DFT results

formula, space group, functional, largest spin moment on one atom [μB]
Ca2MnO3, Immm, BLYP, 4.401